First-principles data

At the rev-vdW-DF2 level, SiBr3I* → SiBr3* + I* on the Si-terminated Mo5Si3(110) surface (remark: this method missed its lab check; DFT didn't follow the whole path) shows an energy barrier for the surface reaction from the adsorbed initial state of 0.10 eV and an E_a,app (from the gas-phase reactant) of -0.69 eV. At the r²SCAN+rVV10//rev-vdW-DF2 level, the reaction Ti(N(CH3)2)Cl* → TiCl* + N(CH3)2* on Si/Ti-terminated C54-TiSi2(131) (axes a < b < c) (remark: the same calculation in rev-vdW-DF2 missed its lab check; the saddle has no imaginary mode on a rigid slab) shows an energy barrier for the surface reaction from the adsorbed initial state of 1.45 eV.